Computed values

With PET-OMAD-S (machine-learned potential), we obtain for Y₅Pb₃ [P6₃/mcm] (+2% biaxial strain parallel to (101̄0)) a volume of 29 Å³ per atom. With r2SCAN, we obtain for YSc₄GaN₆ [Cm] a density of 4.966 g/cm³, a mean nearest-neighbour (NN) spacing of 2.188 angstrom, a unit-cell edge length a of 14.08 angstrom, a b of 3.215 angstrom, a lattice parameter c of 6.402 angstrom and an interaxial angle β in the conventional cell of 102.8 °.